ScHfIr$_{2}$ [P4/mmm, #123], Fe atom occupying an Ir lattice site, 1 in every 16 substituted
functional: r2SCAN+rVV10
substitution energy: 1.83 eV

YWC$_{2}$ [Pnma, #62], (110) surface, 5.8 Å thin film
functional: DFT-r2SCAN
calculated band gap: 0.00 eV